DFT results

crystal; system; functional; remark; gallium-71 quadrupolar coupling C_Q [MHz]; quadrupole asymmetry parameter η
amorphous In-Ga-Zn oxide (In:Ga:Zn = 1:4:1); "Ga atom (bonded to 5 O; 2.70 Å from the defect) at an O vacancy holding two H (charge +2; as one H on metal and a hydroxyl; the missing O was bonded to 3 Ga; nearest metals Ga at 1.5 Å, Zn at 2.9 Å, Ga at 3.0 Å, Ga at 3.0 Å and Ga at 3.0 Å)"; r²SCAN; "such values missed their lab check; a learned potential made the glass; includes a lasting rearrangement of the glass"; -9.1; 0.38
In-Ga-O in the amorphous phase (In:Ga at. ratio 1:2); "Ga atom (neighbours O at 1.85, 1.85 and 1.89 Å; H at 1.55 Å; nearest metal Ga at 3.00 Å; 1.55 Å from the defect) at interstitial H (charge -1; as H on metal; nearest metals Ga at 1.5 Å, In at 2.7 Å, Ga at 2.8 Å, Ga at 3.5 Å and Ga at 3.6 Å)"; HSE06 on r²SCAN geometries; "such values missed their lab check; a learned potential made the glass; usually not the lowest form at this charge; includes a lasting rearrangement of the glass; the sign means little, as η is near 1"; -24.8; 0.96
Ga2O3 in the amorphous state; "Ga atom (with a share of the trapped electrons; neighbours O at 1.89, 1.92 and 1.98 Å; nearest metal Ga at 2.50 Å; 4.75 Å from the defect) at interstitial H (charge -1; as a hydroxyl; nearest metals Ga at 2.4 Å, Ga at 2.4 Å, Ga at 2.9 Å, Ga at 3.3 Å and Ga at 3.4 Å)"; HSE06 on r²SCAN geometries; "such values missed their lab check; a learned potential made the glass; metals trap two of the electrons; includes a lasting rearrangement of the glass"; -34.3; 0.41
In-Ga-O in the amorphous phase (In:Ga at. ratio 1:1); Ga atom (bonded to 4 O at 1.83 to 1.88 Å) (the higher in coupling of 2 such), defect-free, quenched sample 6; r²SCAN; "such values missed their lab check; a learned potential made the glass"; 26.3; 0.59